Simulation summary

Formula  Symmetry  System  Theory  Result
tetragonal SnAlFe6  P4/mmm  neutral iron vacancy (VFe) (next to 8 Fe), 32-atom cell, from the pure elements  PET-OMat-S (machine-learned potential)  energy of formation 1.73 eV
orthorhombic GeSi13  Imm2  neutral silicon vacancy (VSi) (site 6 of 7), 70-atom cell  M06-2X  calculated widest DOS gap near the Fermi level EF 1.781 eV; calculated energy separation between the highest filled and lowest empty states 1.781 eV